Simulation summary

Crystal	Symmetry	System	Method	Remark	Result
amorphous In-Ga-O with In:Ga = 3:1	-	O atom (bonded to 4 In; 2.86 Å from the defect) at an O vacancy holding two H (charge +2; as one H on metal and a hydroxyl; the missing O was bonded to 2 In and 2 Ga; nearest metals Ga at 2.0 Å, In at 2.2 Å, Ga at 2.2 Å, In at 2.7 Å and Ga at 3.4 Å)	r2SCAN meta-GGA	such values missed their lab check; a learned potential made the glass	C_Q(¹⁷O) -2.73 MHz; quadrupolar asymmetry parameter η<sub>Q</sub> 0.79
amorphous Si<sub>3</sub>N<sub>4</sub> surface with 4.3 NH<sub>2</sub> nm⁻² and 4.3 NH nm⁻²	-	reaction [C2H3O2]* + Mo(MeCp)(CO)2(NO) → [C2H3O2]Mo(MeCp)(CO)(NO)* + CO (Mo(MeCp)(CO)2(NO) = dicarbonyl(methylcyclopentadienyl)(nitrosyl)molybdenum) at a full inhibitor layer of acetic acid (bound by AcOH + NH2* → C2H3O2* + NH3; 4.3 per nm²), simulation cell cross-section 1.16 nm²	r²SCAN+rVV10	an unconfirmed saddle; one patch of a glass that a learned potential made; the slab has a lower form	reacting Mo-O distance at the transition state 2.45 Å; reacting Mo-C distance at the transition state 2.53 Å
diamond-cubic germanium	-	P–P complex (PGe–PGe), ground-state structure at each charge state q	HSE06 hybrid DFT	the pair may not be bound	E(+/0) - E<sub>VBM</sub> 0.30 eV; pressure coefficient of the (+1/0) transition level relative to the valence band maximum 15 meV/GPa; pressure dependence of the (+1/0) level depth below E<sub>C</sub>, d(E<sub>C</sub> − E<sub>T</sub>)/dP 35 meV/GPa
amorphous Al2O3 with 7.2 OH per nm²	-	hexafluoroacetylacetone (enol) adsorbed, 1.11 nm² cell, gas at 10 Pa	transition-state theory on r²SCAN+rVV10	not checked against measurements; one patch of a glass that a learned potential made; the slab has a lower form	common logarithm of the fraction of sites occupied by the intact molecule at equilibrium at 250 °C, disregarding reactions -2.1
an N vacancy near the interface of SiO2 on Si3N4	-	5.0 Å into the amorphous Si3N4 from interface 2, at a site bonded to 3 Si, Fermi level at the VBM of amorphous Si3N4, against N2 molecules	HSE06 hybrid DFT	one site in one model; not converged with the cell's size; not checked against measurements	defect formation energy in charge state -2 8.60 eV; defect formation energy in charge state -3 13.25 eV
CO adsorbed on Al-terminated γ-TiAl(110)	-	-	rev-vdW-DF2	this method missed its lab check	adsorption energy E<sub>ads</sub> (negative = bound) -1.60 eV; formation energy relative to CH<sub>4</sub>(g), H<sub>2</sub>O(g) and H<sub>2</sub>(g) 1.15 eV
3C-SiC	F-43m	Ni on Si's site, net spin 1 μB at charge +1 and 2 μB at charge 0	DD-r²SCAN	such barriers missed their lab check, and real ones can be far lower	activation barrier for capture of a hole at charge 0, Marcus model 0.10 eV
tetragonal SrNiSi<sub>3</sub>	I4mm, #107	r2SCAN-relaxed structure	HSE06 + Boltzmann transport with a constant relaxation time	the same calculation in r2SCAN missed its lab check on Hall coefficients for a constant mean free path	ordinary low-field Hall coefficient R<sub>H</sub> for B ∥ a at 295 K (negative for electrons) 2.02 ×10⁻¹⁰ m³/C; normal Hall coefficient at 295 K in a weak magnetic field parallel to c (negative for n-type conduction) 2.23 ×10⁻¹⁰ m³/C; orientation-averaged normal Hall coefficient at 295 K (low field, negative for n-type conduction) 2.09 ×10⁻¹⁰ m³/C
AuAl2	Fm-3m	H trapped at a vacancy of Al	RPBE on rescaled r²SCAN geometries	not checked against measurements	log10 of the vacancy-to-host-atom ratio at which half of the hydrogen is trapped at 100 °C -9.6; log10 of the vacancy-to-host-atom ratio at which half of the hydrogen is trapped at 400 °C -5.3; log10 of the vacancy-to-host-atom ratio at which half of the hydrogen is trapped at 800 °C -3.3
stack of amorphous Al2O3 on ZnO(11-20)	-	interface #1	HISS	one small model of the interface; the same calculation in HSE06 missed its lab check	valence-band offset between ZnO and amorphous Al<sub>2</sub>O<sub>3</sub>, positive when the ZnO VBM is higher -0.19 eV; CBO, CBM of a-Al<sub>2</sub>O<sub>3</sub> minus CBM of ZnO 3.26 eV
surface reaction Co(CO)<sub>3</sub>(NO)_ads → Co(CO)<sub>2</sub>(NO)_ads + CO_ads over Co(0001)	-	-	r²SCAN+rVV10//rev-vdW-DF2	the same calculation in rev-vdW-DF2 missed its lab check; a ligand is bound by another atom than usual; its magnetic state may differ from rev-vdW-DF2's; it probably has a faster way to split; no saddle, as the path falls straight to the products; the top lies below the separated reactants or products	maximum energy along the proposed reaction path, relative to the adsorbed reactant -0.01 eV
N<sub>2</sub> adsorbed on the hydroxylated monoclinic HfO<sub>2</sub> (-111) surface (2.3 terminal OH/nm² and 2.3 bridging OH/nm²)	-	associative (non-dissociative) adsorption at 0.76 nm⁻²	ωB97M-V//r²SCAN+rVV10	not checked against measurements	adsorption energy (negative if bound) -0.38 eV
the gas-phase dissociation SnClBr2 → SnClBr + Br	-	-	CCSD(T)//ωB97X-D3(BJ)	not checked against measurements	bond dissociation energy at 0 K 1.31 eV
Ni_4 adsorbed on pristine β-Mo<sub>2</sub>N(001)	-	most favorable adsorption geometry found, cluster unreacted with the surface	DFT (PBEsol)	the same calculation in r2SCAN+rVV10 missed its lab check	binding energy per atom relative to isolated adatoms (positive = bound) 0.13 eV; per-atom energy with the bulk metal as zero 0.46 eV; E<sub>b</sub> = (E<sub>slab</sub> + n E<sub>atom</sub> − E<sub>cluster</sub>/slab)/n 5.00 eV; fragmentation energy into adsorbed clusters of 2 and 2 atoms 1.08 eV
monoclinic zirconia	P2<sub>1</sub>/c, #14	Pb-on-Zr substitution (PbZr), charge -2, atom: O with 2 Zr at 1.96 to 2.08 Å and 1 Pb at 2.29 Å, 2.3 Å from the defect	r2SCAN meta-GGA	-	net Bader charge on O in the ground state -1.27 e; Bader charge difference Δq of O (defective minus pristine crystal) 0.03 e
SiMe2Cl2 adsorbed on a free monolayer of MoS2	-	associative (non-dissociative) adsorption at 0.72 nm⁻²	RPBE-D3//r²SCAN+rVV10	not checked against measurements	adsorption energy (negative if bound) -0.43 eV
otherwise uncovered Si(001)-2×1 surface, one Sb atom buried just below the reacting site	-	reaction Cl* + H* → HCl(g) (recombinative desorption) at the two atoms of one dimer (Si-Cl and Si-H), periodic surface cell, 2.36 nm²	RPBE//r²SCAN+rVV10	r2SCAN+rVV10 missed its lab check on barriers; a lower path may exist; no saddle was found	reaction barrier 2.33 eV
amorphous phase of In-Ga-Zn-O with 4:2:3 cation stoichiometry	-	In atom (bonded to 6 O; 2.77 Å from the defect) at interstitial H (charge -1; as H on metal; nearest metals Ga at 1.8 Å, In at 1.8 Å, Zn at 2.5 Å, In at 2.8 Å and Ga at 2.8 Å)	HSE06 on r²SCAN geometries	such values missed their lab check, which had only other elements; a learned potential made the glass; usually not the lowest form at this charge; the sign means little, as η is near 1	C_Q(¹¹⁵In) 134 MHz
sphalerite-type GaN with Ca and Zr occupying 25% and 25% of the cation sublattice, respectively	-	fully relaxed, single Ga<sub>24</sub>Ca<sub>12</sub>Zr<sub>12</sub>N<sub>48</sub> SQS	r²SCAN+rVV10	-	crystal volume per cation-sublattice site 27.65 Å³
silicon-I	-	Zn–C complex (ZnSi–CSi), charge 0, C3v symmetry, local vibrational mode: the highest of 2, 2-fold degenerate	PBEsol at r²SCAN's lattice	another spin is lower in r2SCAN	harmonic frequency calculated in the 64-atom host supercell with one k-point 654 cm-1
clean W(110) surface	-	reaction C5HF6O2* + H2 → Hhfac + H* at a full inhibitor layer of hexafluoroacetylacetone (enol) (bound by Hhfac → C5HO2F6* + ½ H2; 2.0 per nm²), 1.48 nm² supercell, gas pressure 10 Pa	transition-state theory on optB88-vdW//r²SCAN+rVV10	r2SCAN+rVV10 missed its lab check on layers' densities and losses	base-10 logarithm of the reverse rate coefficient in s⁻¹ at 250 °C 9.6; −k<sub>B</sub> d ln k<sub>des</sub>/d(1/T) of the gaseous product at 250 °C 2.92 eV; decadic logarithm of the rate constant for release of the gaseous product from the surface in s⁻¹ at 250 °C -8.3; log10 γ (γ = reaction probability per collision) at 250 °C -28.8
elementary step MoO<sub>2</sub>* + * → MoO* + O* on Mo(111)	-	-	harmonic transition-state theory on rev-vdW-DF2	this method missed its lab check on barriers	log10 k<sub>fwd</sub> (s⁻¹) at 200 °C 1.3; log10 k<sub>fwd</sub> (s⁻¹) at 300 °C 3.4; log10 k<sub>fwd</sub> (s⁻¹) at 400 °C 4.8; 300 °C reverse rate constant per site at unit coverages, log10(k/s⁻¹) 7.1
wurtzite aluminum nitride	-	W-on-Al substitution (WAl), charge +3, atom: Al with 4 N at 1.86 to 2.02 Å, 3.2 Å from the defect	PBEsol ΔSCF on r²SCAN geometries	such values missed their lab check, which had only other elements	change in aluminum 2p binding energy from its perfect-crystal value 1.64 eV
monoclinic InGaZnO<sub>4</sub> (IGZO)	P2/m, #10	interstitial N (N<sub>i</sub>), cation-ordered cell, M = 1 μB at charge +2, M = 2 μB at charge +1, metastable structure in charge state +2	r2SCAN meta-GGA	one charge is never the lowest (negative U); one charge would lose its carrier to a band; this method missed its lab check	E(2+/+) - E<sub>VBM</sub> -0.12 eV; E<sub>CBM</sub> - E(2+/+) 1.91 eV
amorphous In-Ga oxide (In:Ga = 1:1)	-	O atom (bonded to 2 In and 1 Ga; 2.56 Å from the defect) at interstitial H (charge -1; as H on metal; nearest metals In at 1.9 Å, In at 2.0 Å, Ga at 2.6 Å, In at 2.9 Å and Ga at 3.4 Å)	LAK on r²SCAN geometries	such values missed their lab check; a learned potential made the glass; usually not the lowest form at this charge; includes a lasting rearrangement of the glass	C_Q(¹⁷O) 5.24 MHz
reaction Rh(EtCp)(chd)* + H* → Rh(chd)* + EtCpH* on Rh(111)	-	EtCpH: 1-ethylcyclopentadiene, chd: 1,3-cyclohexadiene	harmonic transition-state theory on rev-vdW-DF2	this method missed its lab check on barriers; the path may rise further; only an estimate, as no saddle converged	log10 of the forward rate constant in s⁻¹ at 200 °C, per site at unit coverages 5.6; log10 of the forward rate constant in s⁻¹ at 300 °C, per site at unit coverages 6.8; log10 of the forward rate constant in s⁻¹ at 400 °C, per site at unit coverages 7.7; 300 °C reverse rate constant per site at unit coverages, log10(k/s⁻¹) -4.7
the gas-phase dissociative electron attachment e⁻ + n-C4F9 → n-C3F7⁻ + CF2	-	parent molecule: nonafluorobutyl radical	PBE0-D3(BJ)//ωB97X-D3(BJ)	not checked against measurements	thermochemical threshold E<sub>th</sub>(0 K) 0.62 eV
reaction CO* → C* + O* on Si-terminated tetragonal MoSi2(112)	-	-	r²SCAN+rVV10//rev-vdW-DF2	not checked against measurements; the surface itself rearranges	surface reaction energy ΔE, each adsorbate in its own cell -0.75 eV
polar orthorhombic (Pca21) Hf<sub>0.5</sub>Zr<sub>0.5</sub>O<sub>2</sub>	-	film orientation (111), biaxial strain -2%, one Hf<sub>16</sub>Zr<sub>16</sub>O<sub>64</sub> SQS, switching path: uniform, via tetragonal	DFT (PBEsol)	not checked against measurements	ferroelectric switching barrier 50.7 meV per formula unit; c-axis spontaneous polarization, half the polarization change on switching 58.5 μC/cm²
amorphous phase of In-Ga-Zn-O with 1:3:2 cation stoichiometry	-	Ga atom (bonded to 4 O at 1.82 to 1.87 Å), undefected host, quenched structure no. 5	r²SCAN with semicore states	such values missed their lab check; a learned potential made the glass	⁷¹Ga quadrupole coupling C_Q (eQV_zz/h) 16.6 MHz
gas-phase dissociative ionization e⁻ + CuCp(PF3) → Cu(PF3) + Cp⁺ + 2 e⁻	-	-	PBE0-D3(BJ)//ωB97X-D3(BJ)	not checked against measurements	thermochemical threshold E<sub>th</sub>(0 K) 12.00 eV
reaction 3 Ir(acac)3(g) + 7/2 H2(g) + 5 SiH4(g) → Ir3Si5(s) + 9 CH3CHCH2(g) + 9 CH2CO(g) + 9 H2O(g)	-	acac: acetylacetonate	rev-vdW-DF2	this method missed its lab check, putting depositions too far uphill	ΔE<sub>elec</sub> of reaction 2.59 eV; ΔG<sub>rxn</sub> (200 °C, each gas at 1 bar) -10.64 eV; ΔG<sub>rxn</sub> (300 °C, each gas at 1 bar) -13.47 eV; ΔG<sub>rxn</sub> (400 °C, each gas at 1 bar) -16.25 eV